First-principles data

Crystal, Symmetry, Case, Functional, Remark, Energy of formation [eV/atom], experiment
VNiGa, "P63/mmc, No. 194", -, DFT-PBEsol, -, -0.32, -
Ta3Nb2Al6, "Cmmm, No. 65", -, DFT-PBEsol, -, -0.19, -
LiH3N3C3O3Cl, "R3m, No. 160", -, DFT-PBEsol, -, -0.94, -
Cu2CrSiSe4, "Pmn21, No. 31", -, MACE-MPA-0 (machine-learned potential), -, -0.26, -
Fe3Pd2Pt4Ni3, "P2/m, No. 10", -, DFT (r2SCAN), doubtful: it includes the strain energy of another functional's geometry, -0.24, -
Mn3PdNi4, I4/mmm, -, SevenNet-0 (machine-learned potential), doubtful: it relaxed to a cell whose proportions differ from the given one's by over 8%, -0.09, -
Ti5Cu3Ru2, "P3m1, No. 156", -, DFT-PBEsol, -, 0.08, -
CuPdAu7, P-31m, -, vdW-DF-cx, doubtful: it includes the strain energy of another functional's geometry, -0.01, -
Ra2SH2, "I4/mmm, No. 139", -, DFT-PBEsol, -, -1.00, -
MgHgZnTe3, Imm2, -, DFT (r2SCAN), -, -0.59, -
Cs2AuI3Br2, "P-1, No. 2", -, hybrid DFT (HSE06), -, -1.05, -
ordered ZrS1.25Te0.75, "Pm, No. 6", -, r2SCAN+rVV10, doubtful: it includes the strain energy of another functional's geometry, -1.55, -
MnGe7SeTe7, "Cm, No. 8", -, DFT-PBEsol, -, -0.09, -
AgIn2BiSe2, "I-4m2, No. 119", -, DFT-PBEsol, -, -0.17, -
RbSc2TlSe4, "P-6m2, No. 187", -, rSCAN, -, -1.64, -
PbCa2CuSi2O8, "P-3m1, No. 164", -, revTPSS, -, -2.31, -
Li2MgCl4, "Cmmm, No. 65", -, hybrid DFT (HSE06), -, -1.96, -
MnPt2Co3, "C2/m, No. 12", -, DFT-PBEsol, -, -0.02, -
ZrGe5P8, "I-4, No. 82", -, DFT-PBEsol, -, 0.00, -
In5N2Sb3, "Immm, No. 71", -, DFT-PBEsol, -, 0.30, -
Co2Ni2GeSi, "P4mm, No. 99", -, hybrid DFT (HSE06), doubtful, -0.22, -
Pb3In2O6, "I4/mmm, No. 139", -, SevenNet-0 (machine-learned potential), -, -1.17, -
SrZrO3 (SZO), "R-3c, No. 167", -, hybrid DFT (HSE06), -, -3.46, SrZrO3 (Pnma): formation enthalpy = -1767.3 kJ/mol (298 K)
Y5Ti3N8, "I4/mmm, No. 139", "C2/m chemical order, 58% hetero-pairs", DFT-PBEsol, -, -1.68, -